Q: What does r2SCAN on r2SCAN+rVV10 geometries give for a surface Cu atom (bonded to 9 Cu, and to Cl of the adsorbate; level with the adsorbate-free surface's top heavy atom; one of 8 alike) beside reacted PCl3 (split into P (on Cu) and 3 × Cl (on Cu)) on clean Cu(111) surface (1.14 nm⁻² coverage) (remark: other products may be lower)?
A: The Bader charge of Cu (ground state) is 0.15 e, the Bader charge of Cu (with the core hole, counting its charge) is 0.64 e and the range of the initial-state Cu 2p3/2 shifts over the like atoms (highest less lowest) is 0.15 eV.